Simulation summary

* SnRhMgSc (311) surface in F-43m, #216: DFT-PBEsol (remark: may be polar) surface formation energy 1.1 J m⁻²
* NdMgSb2 in Pbcm, (110) surface: r2SCAN+rVV10 surface formation energy 0.8 J m⁻²